Computed values

crystal; space group; experimental value; theory; result
TiNbVMo; #216; -; PBE; "D_calc 7.40 g cm⁻³; energy above the convex hull of competing phases 53 meV atom⁻¹; atomisation energy per atom 6.01 eV atom⁻¹; N(EF) 1.14 per eV per atom"
Gd₂MgSb₄; #115; -; r2SCAN+rVV10; "D_calc 6.93 g cm⁻³; energy above the convex hull of competing phases 43 meV atom⁻¹; atomisation energy per atom 3.93 eV atom⁻¹; N(EF) 0.22 per eV per atom"
PdTl5Pb2; I4/m; -; PBEsol; "D_calc 11.83 g cm⁻³; N(EF) 0.48 per eV per atom"
Na2Mn2Si2O7; C2; -; r2SCAN; "D_calc 3.11 g cm⁻³; energy above the convex hull of competing phases 8 meV atom⁻¹; atomisation energy per atom 5.38 eV atom⁻¹"
K2Hg2NiSe4; C2/m; -; r2SCAN+rVV10; "D_calc 5.31 g cm⁻³; energy above the convex hull of competing phases 149 meV atom⁻¹; atomisation energy per atom 2.68 eV atom⁻¹"
ZrTe; P-6m2; -; r2SCAN+rVV10; "D_calc 7.57 g cm⁻³; energy above the convex hull of competing phases -53 meV atom⁻¹; atomisation energy per atom 5.32 eV atom⁻¹; N(EF) 0.12 per eV per atom"
Cs₂RbYF₆; #225; -; r2SCAN; "D_calc 4.09 g cm⁻³; energy above the convex hull of competing phases 11 meV atom⁻¹; atomisation energy per atom 4.72 eV atom⁻¹"
Rb2CrCl4; P21/c; Rb2CrCl4 (phase not stated): density 2.91 g/cm³; r2SCAN+U+rVV10; "D_calc 2.92 g cm⁻³; energy above the convex hull of competing phases 42 meV atom⁻¹"
W₅BP₂; #140; -; r2SCAN; "D_calc 15.53 g cm⁻³; energy above the convex hull of competing phases 216 meV atom⁻¹; atomisation energy per atom 6.70 eV atom⁻¹; N(EF) 0.66 per eV per atom"
cobaltous thiocyanate; #2; Co(SCN)2 (C2/m): density 1.955 g/cm³; r2SCAN+rVV10; "D_calc 2.74 g cm⁻³; energy above the convex hull of competing phases 356 meV atom⁻¹; atomisation energy per atom 5.04 eV atom⁻¹"
sodium tetraiodoindate; #13; -; r2SCAN+rVV10; "D_calc 4.74 g cm⁻³; energy above the convex hull of competing phases 55 meV atom⁻¹; atomisation energy per atom 2.44 eV atom⁻¹"
Eu₄H₃Cl₅; #111; -; PBE; "D_calc 5.17 g cm⁻³; energy above the convex hull of competing phases 64 meV atom⁻¹; atomisation energy per atom 3.50 eV atom⁻¹"